LDA predicts that Cs3TlIn2O6 in C2/m has a CBM effective mass of 0.29 m₀. BEEF-vdW gives Nb2Ti2GeSi in P4mm a formation energy per atom of -0.54 eV/atom.